Calculated properties

When KLuO2 [P63/mmc] (on the lattice of KYO2) is calculated with HSE06, the theoretical minimum direct band gap is 5.035 eV.